Simulation summary

Task: estimate the ωB97M-V//r2SCAN+rVV10 result for the reaction N-H* + SiMe2(C2H4CF3)(NMe2) → N-SiMe2(C2H4CF3)* + HNMe2 (SiMe2(C2H4CF3)(NMe2) = (dimethylamino)dimethyl(3,3,3-trifluoropropyl)silane) on a-Si3N4 with 4.3 NH2/nm² and 4.3 NH/nm² (cell footprint 1.16 nm²) (remark: r2SCAN+rVV10 missed its lab check on barriers; its edge-sharing tetrahedra may be unusually reactive; one patch of a glass that a learned potential made; the slab has a lower form).
Answer: surface reaction barrier starting from the adsorbed state 1.40 eV and apparent barrier (transition state vs. separated reactants) 0.44 eV

Task: estimate the optB88-vdW//r2SCAN+rVV10 result for the reaction Si-H* + PCl3 → Si-PCl2* + HCl on hydrogen-terminated silicon (110) surface with one H atom on each topmost Si (cell footprint 1.25 nm²) (remark: r2SCAN+rVV10 missed its lab check on barriers).
Answer: surface reaction barrier starting from the adsorbed state 1.86 eV and apparent barrier (transition state vs. separated reactants) 1.46 eV

Task: estimate the RPBE//r2SCAN+rVV10 result for the reaction O-SiMe2(NMe2)* + NH2 → O-SiMe2(NMeCH2)* + NH3 (hydrogen abstraction by a radical; following O-H* + SiMe2(NMe2)2 → O-SiMe2(NMe2)* + HNMe2; the grafted Si is bonded to one O of the surface) on α-cristobalite SiO2(101) with single silanols (one OH per surface Si) at 4.9 per nm² (cell cross-section 1.63 nm² parallel to the surface) (remark: not checked against measurements; depends on whether the radical takes a hydrogen bond).
Answer: barrier height referenced to the adsorbed state 0.04 eV, apparent activation energy (TS relative to the separated reactants) 0.00 eV, reverse barrier from the adsorbed products 0.75 eV and effective energy barrier including the desorption step (largest climb from any state to any later state) 0.06 eV

Task: estimate the r2SCAN+rVV10 result for the reaction aniline → NHPh* + H* (by N-H scission, with the H going to the surface's O) on Mo(110), with half a layer of O in threefold hollows (2×1) (1.12 nm² cell) (remark: this method missed its lab check on barriers).
Answer: surface reaction barrier starting from the adsorbed state 0.87 eV and apparent barrier (transition state vs. separated reactants) -0.51 eV

Task: estimate the rev-vdW-DF2//r2SCAN+rVV10 result for the reaction Cl* + H* → HCl(g) (recombinative desorption) at neighbouring atoms of two dimers in one row (Ge-Cl and Ge-H) on otherwise H-covered Ge(001)-2×1 under +1.5% in-plane strain (cell cross-section 2.64 nm² parallel to the surface) (remark: r2SCAN+rVV10 missed its lab check on barriers; no saddle was found).
Answer: barrier height 1.92 eV

Q: What does ωB97M-V//r2SCAN+rVV10 give for the reaction O-H* + Hf(OtBu)4 → O-Hf(OtBu)3* + tBuOH (Hf(OtBu)4 = tetrakis(tert-butoxo)hafnium) at a full inhibitor layer of bis(dimethylamino)dimethylsilane (bound by SiMe2(NMe2)2 + H* → SiC4H12N* + C2H7N; 1.7 per nm²), less one molecule per cell, on amorphous HfO2 with 6.7×10¹⁴ OH/cm² (cell footprint 1.19 nm²) (remark: not checked against measurements; crowded by its periodic images; one patch of a glass that a learned potential made)?
A: The surface reaction barrier starting from the adsorbed state is 0.46 eV.

Q: What does optB88-vdW//r2SCAN+rVV10 give for the reaction Mo(NMe2)3* + H2 → MoH(NMe2)2* + HNMe2 on amorphous Al2O3 surface with 7.2 OH groups per nm² after tetrakis(dimethylamido)molybdenum reacts with O-H* to form O-Mo(NMe2)3* and release dimethylamine (cell footprint 1.11 nm²) (remark: not checked against measurements; a spin crossing wasn't calculated; a structure isn't fully relaxed; its electronic state is in doubt; one patch of a glass that a learned potential made; the path was followed in a higher electronic state; the precursor's own reaction is doubtful; the slab has a lower form)?
A: The surface reaction barrier starting from the adsorbed state is 0.62 eV.

Task: estimate the r2SCAN+rVV10 result for the etch step H(g) → H (on its neighbour Si), with the surface's Ge-Si parted (the first reaction of H• near the Ge-Si dimer bond of (*Si)2(*SiCl)GeCl) on Si0.5Ge0.5(100)-(2×1), with one Cl on each dimer atom (1.22 nm² cell, Si site starting with one 2.04 Å bond to Cl and 2.38, 2.39 and 2.46 Å bonds to Ge) (remark: this method missed its lab check on barriers; another bond may react more easily; no saddle was found; one random arrangement of the alloy; semilocal DFT tends to lower or remove radicals' barriers).
Answer: transition-state energy relative to the initial state of the path 0.00 eV

Task: estimate the rev-vdW-DF2//r2SCAN+rVV10 result for the reaction Ru(PhEt)(Et-chd·H)* + H2 → Ru(Et-chd·H)(H2)* + PhEt on Cu2O(100) with 5.6 bridging OH per nm² (a model of copper's native oxide), carrying the product of O-H* + Ru(PhEt)(Et-chd) → O-Ru(PhEt)(Et-chd·H)* (cell footprint 1.43 nm²) (remark: not checked against measurements; a lower path may exist; from a constrained structure, not a true saddle).
Answer: surface reaction barrier starting from the adsorbed state 0.84 eV and apparent barrier (transition state vs. separated reactants) 0.75 eV

Task: estimate the ωB97M-V//r2SCAN+rVV10 result for the ligand transfer O* + NbF5 → O-NbF4* + F*, which hands F to a top Mo atom (originally bonded to 6 O) on bare α-MoO3(010) (1.29 nm² cell) (remark: not checked against measurements; a higher saddle may lie on the way; a lower path may exist; the slab may be too thin).
Answer: E(TS) − E(adsorbed state) 1.19 eV, energy of the transition state relative to the isolated reactants 0.52 eV, reverse activation energy 0.29 eV and Ea,overall (largest rise from any state to a later one) 1.19 eV

Task: estimate the optB88-vdW//r2SCAN+rVV10 result for the reaction Ru(chd)(CO)3 → C9H7O3Ru* + H* (by C-H scission; Ru(chd)(CO)3 = tricarbonyl(1,3-cyclohexadiene)ruthenium) on Ru (0001), bare (cell footprint 1.01 nm²) (remark: r2SCAN+rVV10 missed its lab check on barriers; a lower path may exist).
Answer: surface reaction barrier starting from the adsorbed state 1.15 eV and apparent barrier (transition state vs. separated reactants) -2.14 eV

Q: What does RPBE//r2SCAN+rVV10 give for the etch step ClF3(g) → ClF2 (near the surface, with no covalent bond to it) + F (on 1 B), where the ClF2 is held as an anion (ClF3 breaking its Cl-F bond) on monolayer h-BN (computational cell spanning 1.35 nm² in the surface plane) (remark: not checked against measurements; a spin crossing wasn't calculated; its electronic state is in doubt)?
A: The E_act (adsorbed reactants → TS) is 0.63 eV, the E(TS) − E(separated reactants) is 0.71 eV, the reverse activation energy is 0.34 eV and the overall activation barrier ΔE‡ (largest uphill difference between any state and a subsequent one) is 0.71 eV.

Task: estimate the r2SCAN+rVV10 result for the reaction O-H* + HfCl4 → O-HfCl3* + HCl on TiN(111) capped by 1 ML O in the next-layer N positions, with one in three O bearing H (cell footprint 0.93 nm²) (remark: this method missed its lab check on barriers; a higher saddle may lie on the way; includes a surface proton's move; other bonds change too).
Answer: surface reaction barrier starting from the adsorbed state 0.27 eV

Task: estimate the rev-vdW-DF2//r2SCAN+rVV10 result for the reaction C5H13O2Si* + H* → C3H8 + C2H6O2Si* at a full inhibitor layer of trimethoxy(propyl)silane (bound by Si(nPr)(OMe)3 + H* → SiC5H13O2* + CH4O; 1.6 per nm²) on amorphous Ta2O5 with 4.7×10¹⁴ OH/cm² (cell footprint 1.27 nm²) (remark: r2SCAN+rVV10 missed its lab check on layers' densities and losses; one patch of a glass that a learned potential made; the slab has a lower form).
Answer: activation energy Ea 1.77 eV and overall reaction energy to the desorbed, non-interacting products 0.40 eV

Task: estimate the ωB97M-V//r2SCAN+rVV10 result for the etch step *ZrCl + *O + HCl(g) → *ZrCl-Cl + *O-H (HCl splitting its H-Cl bond; once the site has reacted with 1 HCl) on bare monoclinic ZrO2(-111) (1.33 nm² cell) (remark: not checked against measurements; a barrierless path may exist; a higher saddle may lie on the way; no saddle was found).
Answer: transition-state energy relative to the initial state of the path 0.25 eV

Task: estimate the PBE0-D3(BJ) on r2SCAN+rVV10 geometries result for the reaction B-O + HCl → B-Cl + H-O of one molecule with one B-O bond in B- and P-doped silica glass with B:P:Si = 3:2:14 (simulated as Si28B6P4O75) (via the lowest-energy TS located among the bonds studied) (remark: barely checked against measurements; the glass is a bond-switching model; probably about 0.2 eV too low, to judge by coupled cluster on molecules; the attacked bond doesn't fully break).
Answer: Ea (from the molecule's lowest state next to the bond) 0.98 eV